DFT results

In4N2PAs in P-42m, Si substituting for P, 1 in 4; r2SCAN; energy of substitution 1.92 eV
Al3Co3Si in #166, Si-site As (As_Si), substitution level 1/4; LDA (remark: doubtful: it includes the strain energy of another functional's geometry); energy of substitution 0.90 eV
In2Y6CO in #225, O-site N (N_O), substitution level 1/4; LDA (remark: doubtful: it includes the strain energy of another functional's geometry); energy of substitution 2.60 eV
Ni2GeO4 in Fd-3m, Zr substituting for Ni, 1 in 8; HSE06 (remark: doubtful: it includes the strain energy of another functional's geometry); energy of substitution -0.70 eV